First-principles data

We ran HSE06 on r2SCAN geometries on a Zn atom (bonded to 4 O; 3.56 Å from the defect) at an O vacancy holding one H (charge -1; as H on metal; the missing O was bonded to 3 In and 1 Zn; nearest metals Zn at 1.7 Å, In at 2.0 Å, In at 2.3 Å, In at 2.3 Å and Zn at 3.0 Å) in amorphous InGaZnO4 (remark: such values missed their lab check; a learned potential made the glass; it may ionize in a larger cell; metals trap two of the electrons, and in HSE06 such forms are almost never as stable as charge +1) and found that its ⁶⁷Zn quadrupolar coupling constant C_Q is -13.2 MHz.